SiO₂/Si(111), Si atom (bonded to 1 H at 1.50 Å and 4 O at 1.65 to 1.78 Å; bonded to the added H; 5.1 Å into the amorphous SiO2 from the interface) at interstitial H (charge -1; 6.0 Å into the amorphous SiO2 from the interface) in a stack | r2SCAN ΔSCF on HSE06 geometries (remark: atoms' shifts narrowly missed their lab check; one small model of the interface; the frozen core made Si's shifts 12% too large in test molecules) | Si 2p BE shift vs. the same atom without the defect -1.98 eV
alpha-Al₂O₃, C_O-Ge_Al complex, charge -1, C1 symmetry, local vibrational mode: the 2nd highest of 2 | HSE06 at r2SCAN's lattice (remark: its lab check passed, but had no case like this) | harmonic wavenumber ν̃ 954 cm⁻¹
oxygen-deficient ferroelectric o-phase HfO₂ (Pca2_1), uncompensated, O-site vacancy fraction 1.56%, (111) film at +2% biaxial strain, Hf32O63 cell, uniform polarization reversal with oxygen crossing the cation planes, through Pbcm | r2SCAN+rVV10 (remark: this method missed its lab check; real films switch at far lower fields) | intrinsic coercive field from the maximum slope of the switching path, forward 17.7 MV/cm | intrinsic coercive field from the maximum slope of the switching path, backward 17.7 MV/cm
gas-phase reaction e + GaFBr → GaF + Br⁺ + 2e | PBE0-D3(BJ)//ωB97X-D3(BJ) (remark: not checked against measurements) | minimum energy thermochemically required for the reaction at 0 K 13.20 eV
gas-phase protolysis Nb((CH3)3CN)(N(CH3)2)3 + HCOOH → Nb((CH3)3CN)(N(CH3)2)2(HCOO) + HN(CH3)2 | PW6B95-D3(BJ)//ωB97X-D3(BJ) (remark: the same calculation in ωB97M-V missed its lab check on transition metals' reaction enthalpies) | enthalpy of reaction at 298 K -86.5 kJ mol⁻¹
bare TiN(100) surface, reaction Mo(NMe2)4 → C8H23MoN4* + H* (by C-H scission, on the surface's metal atoms; Mo(NMe2)4 = tetrakis(dimethylamido)molybdenum) at a full inhibitor layer of butanethiol (bound by BuSH → C4H9S* + ½ H2; 5.6 per nm²), lateral cell area: 1.78 nm² | rev-vdW-DF2//r2SCAN+rVV10 (remark: not checked against measurements; from a constrained structure, not a true saddle; its electronic state is in doubt; the reference layer relaxed to a lower form) | saddle-point energy relative to the isolated reactants 6.01 eV | ETS − EIS, with the adsorbed state as initial state (IS) 6.57 eV | ΔETS = ETS(with inhibitor) − ETS(without inhibitor), best site on each surface 8.45 eV
*CHCHCHCH + *O → *CHCHCHC + *OH on Mo(110) | optB88-vdW//rev-vdW-DF2 (remark: not checked against measurements) | reaction energy with each species adsorbed separately 0.75 eV
gas-phase release of a singly charged hydrogen cation from GeH₂Cl₂⁺ to form GeHCl₂ | ωB97M-V//ωB97X-D3(BJ) (remark: not checked against measurements) | energy of dissociation at 0 K 5.93 eV
amorphous SiO2 with 4.1 OH per nm², reaction O-H* + Hf(NMe2)4 → O-Hf(NMe2)3* + HNMe2 (Hf(NMe2)4 = tetrakis(dimethylamido)hafnium) at a full inhibitor layer of bis(dimethylamino)dimethylsilane (bound by SiMe2(NMe2)2 + H* → SiC4H12N* + C2H7N; 2.1 per nm²), 1.45 nm² cell | r2SCAN+rVV10 (remark: one patch of a glass that a learned potential made; the slab has a lower form) | H–N distance between the reacting atoms in the transition state 1.27 Å | Hf–O distance between the reacting atoms in the transition state 3.63 Å | O–H distance between the reacting atoms in the transition state 1.21 Å | Hf–N distance between the reacting atoms in the transition state 2.16 Å
diamond cubic Si [Fd-3m], Reᵢ center, spin-polarized, total moment 0 μB at charge state +1 and 1 μB at charge state 0 | DD-r2SCAN (remark: such values missed their lab check) | vertical PL energy, conduction band electron captured by the defect at q = +1 0.41 eV | vertical defect-to-conduction-band transition energy, initial charge 0 0.46 eV | vertical photoluminescence energy for hole capture at charge 0 0.69 eV | vertical hole photoionization energy of the defect in charge state +1 0.73 eV
t-HfO₂ (001) slab in vacuum (P42/nmc, 6 cation layers), indices for (a, b, c) = (3.6, 3.6, 5.2) Å, 2 H₂O(ads) per 25 Å² on each side | r2SCAN+rVV10 (remark: not checked against measurements; the film left that phase as it relaxed, and what it became depends on the search; sensitive to the arrangement of H) | abs. face-to-face vacuum-level offset 0.82 eV
ferroelectric t-PbTiO₃(001) (P4mm) between (001)-oriented iridium plates with no voltage across them, 17 cation planes thick, ending in TiO2, fcc Ir strained to fit the film, abrupt single-domain model, at the interface that the polarization points toward | r2SCAN+rVV10 (remark: not checked against measurements) | interlayer spacing between the last cation layer of the film and the first electrode layer 1.90 Å | buckling Δz of the first electrode plane 0.00 Å | areal Bader charge density of the nearer half of the electrode -0.46 e/nm² | mean Bader charge q_Bader of the film's outermost O -1.17 e | maximum O–cation rumpling at the film's termination (positive for O outward) -0.24 Å
ordered In₀.₁₂₅Al₀.₈₇₅N [Cm], Coᵢ center, chemically ordered alloy | r2SCAN | QTAIM charge of the Co atom with the defect in the +3 charge state 0.89 e | QTAIM charge of the Co atom with the defect in the +2 charge state 0.69 e | QTAIM charge of the Co atom with the defect in the +1 charge state 0.35 e | QTAIM charge of the Co atom with the defect in the 0 charge state -0.37 e | QTAIM charge of the Co atom with the defect in the -1 charge state -0.87 e
a-In–Ga–Zn–O with cation ratio In:Ga:Zn = 2:1:1, In atom (bonded to 5 O; to 6 O without the defect; 2.31 Å from the defect) at an O vacancy (charge 0; the missing O was bonded to 3 In; nearest metals In at 1.7 Å, In at 1.9 Å, In at 2.3 Å, In at 3.1 Å and Ga at 3.3 Å) | r2SCAN (remark: not checked against measurements; a learned potential made the glass; with the core hole its sign may differ) | ΔEB(In 1s, initial state) with respect to the pristine-film In average 0.53 eV | initial-state contribution to the In 1s binding energy shift, referenced to the same atom with no defect present 0.20 eV
melt-quenched amorphous InGaZnO₄ (quench rate 3 K/ps), In atom (bonded to 6 O; 2.44 Å from the defect) at an O vacancy holding two H (charge +2; as one H on metal and a hydroxyl; the missing O was bonded to 2 In and 1 Zn; nearest metals In at 2.1 Å, Zn at 2.1 Å, In at 2.2 Å, Ga at 2.9 Å and Zn at 3.4 Å) | LAK on r2SCAN geometries (remark: such values missed their lab check, which had only other elements; a learned potential made the glass) | ¹¹⁵In C_Q 182 MHz
the reaction CCH2OH* → CH2C* + OH* on Co(0001) | harmonic transition-state theory on rev-vdW-DF2 (remark: this method missed its lab check on barriers) | log10 of the forward rate coefficient in s⁻¹ at 200 °C 6.1 | log10 of the forward rate coefficient in s⁻¹ at 300 °C 7.2 | log10 of the forward rate coefficient in s⁻¹ at 400 °C 8.0 | log10 of the site-normalized backward rate constant in s⁻¹ at unit coverages, 300 °C 0.3